First-principles data

crystal & space group & system & theory & remark & formation enthalpy [eV] \\
\hline
Al$_3$PtTa$_2$ & R$\bar{3}$m & neutral platinum on the aluminum site ($\mathrm{Pt_{Al}}$), relative to the pure elements, supercell of 24 atoms & r²SCAN & - & 0.04 \\
Ga$_4$CuIr$_3$Sr$_2$ & P$\bar{4}$m2 & neutral strontium-site vacancy ($\mathrm{V_{Sr}}$), relative to the pure elements, supercell of 30 atoms & HSE06 & doubtful: it includes the strain energy of another functional's geometry & 3.48 \\
TiHf$_6$C$_5$N$_2$ & Cm & neutral nitrogen-site vacancy ($\mathrm{V_{N}}$) (next to 3 Hf and 3 Ti), relative to the pure elements, supercell of 42 atoms & r²SCAN & doubtful & 2.85 \\
Al$_{12}$V & Im$\bar{3}$ & neutral aluminum-site vacancy ($\mathrm{v_{Al}}$), supercell of 52 atoms, under aluminum-rich conditions & r²SCAN & doubtful & 1.24 \\
Ru$_2$YbSi$_2$ & I4/mmm & neutral ytterbium-site vacancy ($\mathrm{V_{Yb}}$), relative to the pure elements, supercell of 25 atoms & HSE06 & doubtful: it includes the strain energy of another functional's geometry & 4.15 \\
AgPd$_3$Hf$_2$ & P4mm & neutral silver-site vacancy ($\mathrm{V_{Ag}}$), relative to the pure elements, supercell of 24 atoms & PET-OMat-S (machine-learned potential) & - & 1.51 \\
AlMg$_2$Ca$_3$ & P2/m & neutral magnesium on the aluminum site ($\mathrm{Mg_{Al}}$), relative to the pure elements, supercell of 48 atoms & PBEsol & - & 0.24 \\
Ba3Se2Po & P-3m1 & neutral Ba vacancy (next to 6 Se), 24-atom cell, from the pure elements & PBEsol & - & 6.02 \\
Bi$_2$Ba$_2$O$_2$Te$_3$ & C2/m & neutral tellurium interstitial ($\mathrm{Te_{i}}$), relative to the pure elements, supercell of 27 atoms & r²SCAN & - & 2.12 \\
TiHf$_2$S$_6$ & - & neutral sulfur-site vacancy ($\mathrm{V_{S}}$) in a sheet, relative to the pure elements, supercell of 36 atoms & r²SCAN & - & 2.74 \\
MnBaAs$_2$O$_8$ & C2/m & neutral hydrogen interstitial defect ($\mathrm{H_{i}}$), relative to the pure elements, supercell of 36 atoms & HSE06 & not the ground state & -1.09 \\
MgY2Sn9 & P4/mmm & neutral H interstitial, 24-atom cell, from the pure elements & r2SCAN+D3(BJ)-ATM & - & 0.70 \\
Sr3NbAl2O9 & P-3m1 & neutral Nb-on-Al antisite, 45-atom cell, from the pure elements & r2SCAN-L & doubtful: it includes the strain energy of another functional's geometry & -3.24 \\
AlAuHf & P6$_3$/mmc & neutral aluminum-site vacancy ($\mathrm{V_{Al}}$), relative to the pure elements, supercell of 36 atoms & PET-OMat-S (machine-learned potential) & doubtful: the cell's symmetry or starting geometry may have kept it from a lower structure & 1.79 \\
Ru$_2$BaBP & I4mm & neutral oxygen interstitial defect ($\mathrm{O_{i}}$), relative to the pure elements, supercell of 25 atoms & HSE06 & doubtful: it includes the strain energy of another functional's geometry & -3.54 \\
Ga$_4$P$_3$As & Cc & neutral oxygen interstitial defect ($\mathrm{O_{i}}$), relative to the pure elements, supercell of 32 atoms & PBEsol+D3(BJ) & doubtful: it includes the strain energy of another functional's geometry & -1.36 \\
SnMnTl$_2$Te$_4$ & I$\bar{4}$2m & neutral tellurium on the tin site ($\mathrm{Te_{Sn}}$), relative to the pure elements, supercell of 32 atoms & N12 & not the ground state; doubtful: it includes the strain energy of another functional's geometry & 1.29 \\
SrCaCr2O8 & I-4m2 & neutral O vacancy (site 1 of 2), 36-atom cell, from the pure elements & HSE06 & - & 2.43 \\
Au$_5$Y & F$\bar{4}$3m & neutral yttrium-site vacancy ($\mathrm{V_{Y}}$), supercell of 24 atoms, under yttrium-rich conditions & r2SCAN+SOC & doubtful: it includes the strain energy of another functional's geometry & 3.75 \\
W7Mo5 & Cmmm & neutral W vacancy (site 3 of 3), 24-atom cell, W-rich & r2SCAN-L & doubtful: it includes the strain energy of another functional's geometry & 3.12 \\
MoZr$_2$Hf$_2$C$_5$ & R3m & neutral hafnium on the zirconium site ($\mathrm{Hf_{Zr}}$) (site 1 of 2), relative to the pure elements, supercell of 30 atoms & HSE06 & doubtful: it includes the strain energy of another functional's geometry & -0.18 \\
CaPt2 & P63/mmc & neutral Pt vacancy (site 1 of 2), 36-atom cell, Pt-rich & PET-OMat-S (machine-learned potential) & - & 1.38 \\
Al$_6$RuSi$_2$ & P31m & neutral silicon-site vacancy ($\mathrm{V_{Si}}$), relative to the pure elements, supercell of 27 atoms & LDA & doubtful: it includes the strain energy of another functional's geometry & 1.56 \\
MnW$_3$V$_4$ & P4/mmm & neutral vanadium on the manganese site, relative to the pure elements, supercell of 32 atoms & PBEsol & - & 0.30 \\